At the PBEsol+D3(BJ) level, BaO2Zn (Cmcm) (+2% equibiaxial strain in (010), other strain components zero) shows an energy relative to the unstrained cell of 8.692 meV/atom and a mean in-plane stress, positive in tension of 4.382 GPa. At the MEAM (force field) level, Pd2Ti (I4/mmm) (-2% uniaxial deformation along [001]) shows an energy relative to the unstrained cell of 2.527 meV/atom and a uniaxial stress, positive in tension of -2.753 GPa. According to r²SCAN, AlP (P42/mnm) (+3% biaxial strain in the (100) plane, other dimensions held) has an energy relative to the unstrained cell of 23.08 meV/atom and a mean in-plane stress, positive in tension of 5.428 GPa. At the PET-OMat-S (machine-learned potential) level, BaCu2O2 (I41/amd) (shear strain of +1.5% between the [100] and [001] directions) shows an energy relative to the unstrained cell of 0.159 meV/atom and a shear stress of 0.227 GPa. At the PET-OMAD-S (machine-learned potential) level, AlBN2 (Pmn21) (+1% biaxial strain in the (100) plane) shows an energy relative to the unstrained cell of 3.068 meV/atom and a mean in-plane stress, positive in tension of 6.074 GPa. At the HISS level, ordered Sn0.5Ge0.2Si0.3 (Imm2) (-2.4% equibiaxial strain in (100), other strain components zero) shows an energy relative to the unstrained cell of 17.21 meV/atom and a mean in-plane stress, positive in tension of -4.448 GPa. At the r²SCAN level, At2Cl2Cs2Pb (I4/mmm) (+2% uniaxial deformation along [110]) shows an energy relative to the unstrained cell of 1.249 meV/atom and a uniaxial stress, positive in tension of 0.434 GPa. At the r²SCAN level, Cu2Se2SiTe2Zn (Fmm2) (-2% uniaxial deformation along [001]) shows an energy relative to the unstrained cell of 1.455 meV/atom and a uniaxial stress, positive in tension of -0.958 GPa. At the GGA-PBEsol level, MgCdSn2P2As2 (P1) (-1.5% uniaxial strain along [100]) shows an energy relative to the unstrained cell of 0.800 meV/atom and a uniaxial stress, positive in tension of -0.637 GPa. According to r²SCAN, chalcopyrite AgGaTe2 (+3% equibiaxial strain in (110), other strain components zero) has an energy relative to the unstrained cell of 16.92 meV/atom and a mean in-plane stress, positive in tension of 2.746 GPa. At the TM level, Pb2Se2SnTe (P-3m1) (biaxial ε_∥ = +1.5%, (10-10) plane) shows an energy relative to the unstrained cell of 2.782 meV/atom and a mean in-plane stress, positive in tension of 1.052 GPa. At the GGA-PBEsol level, CsClF6 (R-3m) (+2% uniaxial strain along [11-20], other dimensions held) shows an energy relative to the unstrained cell of 0.343 meV/atom and a uniaxial stress, positive in tension of 0.296 GPa. At the rVV10 level, Sc2SeTe2 (R-3m) (shear strain of +1.5% between the [1-100] and [11-20] directions) shows an energy relative to the unstrained cell of 0.589 meV/atom and a shear stress of 0.443 GPa. According to LDA, B1 OZn (-1.5% uniaxial deformation along [001]) has an energy relative to the unstrained cell of 1.088 meV/atom and a uniaxial stress, positive in tension of -2.476 GPa. At the r²SCAN level, wurtzite SZn (+2.4% uniaxial deformation along [11-20]) shows an energy relative to the unstrained cell of 3.113 meV/atom and a uniaxial stress, positive in tension of 2.243 GPa. According to GGA-PBEsol, NiAs-type MgSe (biaxial ε_∥ = -0.75%, (0001) plane) has an energy relative to the unstrained cell of 1.127 meV/atom and a mean in-plane stress, positive in tension of -1.145 GPa. At the CHGNet 0.3.0 (machine-learned potential) level, monoclinic wolframite NbO4Sc (biaxial ε_∥ = +3%, (001) plane) shows an energy relative to the unstrained cell of 12.81 meV/atom and a mean in-plane stress, positive in tension of 5.367 GPa. At the r2SCAN+D3(BJ) level, 2H-WS2 (P63/mmc) (+6.75% shear strain between [0001] and [1-100]) shows an energy relative to the unstrained cell of 3.535 meV/atom and a shear stress of 0.563 GPa. At the PET-OMat-S (machine-learned potential) level, FePdPt2 (P4/mmm) (+1.5% uniaxial strain along [110]) shows an energy relative to the unstrained cell of 2.165 meV/atom and a uniaxial stress, positive in tension of 3.006 GPa. According to r²SCAN, Mg2N2Zn (I4/mmm) (biaxial ε_∥ = -2.4%, (100) plane) has an energy relative to the unstrained cell of 16.59 meV/atom and a mean in-plane stress, positive in tension of -9.589 GPa. At the LDA level, SSeSi (Ima2) (biaxial ε_∥ = +2%, (010) plane) (remark: doubtful: it relaxed to a cell whose proportions differ from the given one's by over 8%) shows an energy relative to the unstrained cell of 3.510 meV/atom and a mean in-plane stress, positive in tension of 1.151 GPa. According to LDA, BiF5N2 (Immm) (shear strain of +2.4% between the [010] and [100] directions) (remark: doubtful: it relaxed to a cell whose proportions differ from the given one's by over 8%) has an energy relative to the unstrained cell of 0.037 meV/atom and a shear stress of 0.201 GPa. At the PET-OMat-S (machine-learned potential) level, ordered Ga0.2Al0.8N (Immm) (uniaxial strain ∥ [010]: +3%, transverse dimensions constant) shows an energy relative to the unstrained cell of 8.865 meV/atom and a uniaxial stress, positive in tension of 10.12 GPa. At the rVV10 level, Bi3SbSe2Te4 (R3m) (-1.5% uniaxial deformation along [1-100]) shows an energy relative to the unstrained cell of 1.150 meV/atom and a uniaxial stress, positive in tension of -0.738 GPa.